DFT results

## Al2CTe (R3m, #160), (11-20) surface, t_film = 11.0 Å
DFT-PBE results
ionization potential: 4.59 eV

## manganese aluminum germanide, (100)-oriented film, ca. 8 Å thick, outermost manganese exchanged for iron
DFT-r2SCAN results
computed VBM–CBM gap: 0.00 eV

## H2MnO2 (C2/m), Cu substituting for Mn, 1 in 6
rev-vdW-DF2 results
energy of substitution: 1.64 eV

## germanium(II) telluride, (11-20)-oriented film, ca. 10 Å thick, outermost germanium exchanged for lead
PBE0@PBE results
remark: doubtful: the step to a band edge, which was taken from another method's bands, may not hold here
computed VBM–CBM gap: 1.05 eV

## Pd-Ni compound PdNi2 (P-3m1, #164), V_Ni×, supercell size: 27 atoms, chemical potential limit: Ni-rich
DFT-PBEsol results
energy of formation: 1.58 eV

## ordered Sc0.8In0.2N (Immm, #71)
DFT-PBEsol results
average volume per atom: 11.4 Å³/atom

## Zr2SnGeSi2N8 (Pm)
MACE-MPA-0+D3(BJ) (machine-learned potential) results
remark: doubtful: the cell and its end members may not have kept one structure
enthalpy of mixing ΔH_mix from the Pm end members Sn3GeSi2N8 and Zr3GeSi2N8: 10.31 meV atom⁻¹

## TiSTe (P3m1, #156)
PBE+D3(BJ) results
computed VBM–CBM gap: 0.00 eV